Compound  Symmetry  Theory  Remark  Result  measured
Co3Ga  P6_3/mmc  r2SCAN  -  max. atomic moment 1.79 μB; magnetization 1.28 T; spin polarization ratio at the Fermi energy (absolute value) 73 %  -
orthorhombic CaVO3  Pnma  PBEsol  the magnetic order is undecided  max. atomic moment 0.05 μB; magnetization 0.02 T; spin polarization ratio at the Fermi energy (absolute value) 4 %; FM stabilisation energy against the most favourable competing order -2 meV per magnetic atom  -
orthorhombic perovskite lanthanum orthochromite  -  r2SCAN  -  max. atomic moment 2.33 μB; magnetization 0.00 T; FM stabilisation energy against the most favourable competing order -80 meV per magnetic atom  ordered moment = 2.5 μB (orthorhombic perovskite, for Cr, neutron diffraction)
SrMnGe2O6  C2/c  r2SCAN+U  -  max. atomic moment 4.25 μB; magnetization 0.00 T; FM stabilisation energy against the most favourable competing order -5 meV per magnetic atom  -
Ni4ScSb3O12  P1  r2SCAN+U+rVV10  -  max. atomic moment 1.67 μB; magnetization 0.00 T; FM stabilisation energy against the most favourable competing order -33 meV per magnetic atom  -
scheelite-type yttrium chromate(V)  -  r2SCAN  the magnetic order is undecided  max. atomic moment 0.78 μB; magnetization 0.17 T; FM stabilisation energy against the most favourable competing order 1 meV per magnetic atom  -
CrFeCo4Al2  R-3m  r2SCAN  -  max. atomic moment 2.91 μB; magnetization 1.03 T; spin polarization ratio at the Fermi energy (absolute value) 70 %; FM stabilisation energy against the most favourable competing order 76 meV per magnetic atom  -
Fe3SnGe2  P6/mmm  r2SCAN  -  max. atomic moment 2.42 μB; magnetization 0.00 T; spin polarization ratio at the Fermi energy (absolute value) 0.00 %; FM stabilisation energy against the most favourable competing order -15 meV per magnetic atom  -
GaNb4Se8  F-43m  r2SCAN  the magnetic order is undecided  max. atomic moment 0.13 μB; magnetization 0.03 T; spin polarization ratio at the Fermi energy (absolute value) 52 %; FM stabilisation energy against the most favourable competing order 2 meV per magnetic atom  -
MgRu2O6  P4_2/mnm  r2SCAN+U  -  max. atomic moment 1.49 μB; magnetization 0.00 T; FM stabilisation energy against the most favourable competing order -199 meV per magnetic atom  -
Ga7Ta8TcF48  P1  r2SCAN  the magnetic order is undecided  max. atomic moment 3.13 μB; magnetization 0.04 T; FM stabilisation energy against the most favourable competing order 0.0 meV per magnetic atom  -
Fe2CoSn3  Cmmm  r2SCAN  -  max. atomic moment 2.69 μB; magnetization 0.71 T; spin polarization ratio at the Fermi energy (absolute value) 29 %; FM stabilisation energy against the most favourable competing order 8 meV per magnetic atom  -
Mn3InC  Pm-3m  r2SCAN  the magnetic order is undecided  max. atomic moment 3.20 μB; magnetization 0.00 T; spin polarization ratio at the Fermi energy (absolute value) 0.00 %; FM stabilisation energy against the most favourable competing order -1 meV per magnetic atom  -
KNiSbO4  Cm  r2SCAN+U  -  max. atomic moment 1.68 μB; magnetization 0.00 T; FM stabilisation energy against the most favourable competing order -5 meV per magnetic atom  -
TaNb2VSe8  R3m  r2SCAN+rVV10  the magnetic order is undecided  max. atomic moment 1.14 μB; magnetization 0.16 T; spin polarization ratio at the Fermi energy (absolute value) 42 %; FM stabilisation energy against the most favourable competing order 1 meV per magnetic atom  -
Gd4SiS3  I4/mmm  r2SCAN  -  max. atomic moment 7.04 μB; magnetization 0.00 T; spin polarization ratio at the Fermi energy (absolute value) 0.00 %; FM stabilisation energy against the most favourable competing order -25 meV per magnetic atom  -